- CoAgCu [P3m1], -4.5% biaxial strain in the (0001) plane, other dimensions held: DFT-PBEsol mean NN distance 2.469 Å, minimum distance from Cu to its nearest neighbors 2.443 Å, longest Cu bond length in the first coordination shell 2.673 Å